Computed values

## normal Si-Si bond in the near-interface region of SiO2 on (110)-oriented Si (model 2), 1.8 Å into the Si from interface 2, at a site bonded to 1 O + 3 Si, Fermi level at the VBM of Si
DFT-HSE06 results
remark: one site in one model; not checked against measurements
energy to form charge state 0 from the neutral as-built site: 0.00 eV

## amorphous 5:1:6 indium-gallium-zinc oxide, O atom (neighbours Zn at 1.93 Å (which has 4 O), Zn at 1.94 Å (4 O), In at 2.17 Å (5 O), In at 2.44 Å (6 O); 2.37 Å from the defect) at interstitial H (charge 0; as H on metal; nearest metals Zn at 1.8 Å, Zn at 1.8 Å, In at 2.1 Å, Zn at 2.9 Å and In at 3.5 Å)
HSE06 on r2SCAN geometries results
remark: a learned potential made the glass; the structure isn't a minimum in HSE06; this form is never the stable one in HSE06
isotropic hyperfine interaction constant of the ¹⁷O nucleus: -23.6 MHz
principal ¹⁷O HFCC (smallest in magnitude): 0.5 MHz
oxygen-17 principal hyperfine parameter A of intermediate magnitude: 0.7 MHz
¹⁷O hyperfine principal value (largest in magnitude): -72.0 MHz

## gas-phase reaction GaCl2(O2CH) → GaCl2 + O2CH
a collision-limit estimate on ωB97M-V//PBE0-D3(BJ) results
remark: not checked against measurements
maximum possible log10 k∞ at 200 °C, k∞ in s⁻¹: -29.2
maximum possible log10 k∞ at 300 °C, k∞ in s⁻¹: -20.7
maximum possible log10 k∞ at 400 °C, k∞ in s⁻¹: -14.7

## an O vacancy near the interface of SiO2 on the polar faces of 4H-SiC, 5.0 Å into the amorphous SiO2 from interface 1, the Si face, (0001), of 4H-SiC against SiO2, at a site bonded to 2 Si
DFT-HSE06 results
remark: one site in one model; one charge is only metastable; this method missed its lab check; includes rebonding
ε_vert(+1 → 0) − E_VBM of 4H-SiC: 1.76 eV
lattice relaxation energy following the vertical +1 → 0 transition: 2.39 eV
1D configuration coordinate offset ΔQ, charge states +1/0: 4.2 amu^½ Å